According to r2SCAN+rVV10, Zr4CoNiGe2Si2 (Cm) (remark: doubtful: it includes the strain energy of another functional's geometry) has a formation energy of -0.91 eV/atom.